amorphous Si–C–N (45 at.% Si, 25 at.% C and 30 at.% N, density 2.381 g/cm³)
functional: r2SCAN+rVV10
remark: a learned potential made the glass; this method failed its lab check; its conductivities tend to be low
harmonic Allen-Feldman heat conductivity at 300 K: 1.11 W/(m·K)
300 K thermal diffusivity: 0.623 mm²/s

amorphous N39H31Si30 at 2.412 g/cm³
functional: r2SCAN+rVV10
remark: a learned potential made the glass
hydrostatic pressure: 2.3 GPa

amorphous In54Sn40Si6 oxide
functional: r2SCAN+rVV10
remark: a learned potential made the glass
harmonic c_V at 100 K: 0.163 J/g·K
harmonic c_V at 150 K: 0.239 J/g·K
harmonic c_V at 200 K: 0.298 J/g·K
harmonic c_V at 250 K: 0.342 J/g·K
harmonic c_V at 300 K: 0.374 J/g·K
harmonic c_V at 400 K: 0.415 J/g·K

amorphous Co57Cr30B13
functional: r2SCAN
remark: a learned potential made the glass
gravimetric density: 7.768 g cm⁻³
average atomic coordination: 12.265
mean bond distance: 2.493 angstrom
E_form: 0.195 eV per atom